Within HSE06, hexagonal Zn$_{3}$WN$_{4}$ (P6$_{3}$mc) is found to have a heat of formation of -0.3 eV per atom.